* α-Al2O3 [R-3c], Fe on Al's site, charge -2, spin 3/2, about C3 symmetry, nucleus: Al with 6 O at 1.89 to 1.93 Å, 2.77 Å from the atom with the most spin: DD-PBE0 on HSE06 geometries (remark: the isotropic part lacks core polarization) ²⁷Al isotropic hyperfine coupling constant -0.85 MHz, axial hyperfine coupling constant b of ²⁷Al with A∥ = a + 2b 0.91 MHz
* wurtzite AlN [P63mc, hexagonal], interstitial nitrogen, charge +1, spin 1, about Cs symmetry, nucleus: Al with 4 N at 1.87 to 1.90 Å, 4.46 Å from the atom with the most spin, mean of 2 alike: HSE06 (remark: the isotropic part lacks core polarization) ²⁷Al isotropic hyperfine coupling constant 2.93 MHz, axial hyperfine coupling constant b of ²⁷Al with A∥ = a + 2b 0.51 MHz
* beta-Si3N4 [P63/m, hexagonal], aluminum–hydrogen defect pair (Al_Si–H_i), charge -1, spin 1/2, about Cs symmetry, nucleus: Al with 4 N at 1.83 to 1.84 Å, part of the defect, 2.59 Å from the atom with the most spin: PBEsol on HSE06 geometries (remark: this charge is never the stable one; the isotropic part lacks core polarization) ²⁷Al isotropic hyperfine coupling constant -0.39 MHz, axial hyperfine coupling constant b of ²⁷Al with A∥ = a + 2b 0.58 MHz